Within PBEsol+D3, Ga4AsP2Bi in P-42m is found to have a formation energy referenced to the P-43m phases of Ga4As3Bi and Ga4P3Bi of 2.415 meV atom⁻¹.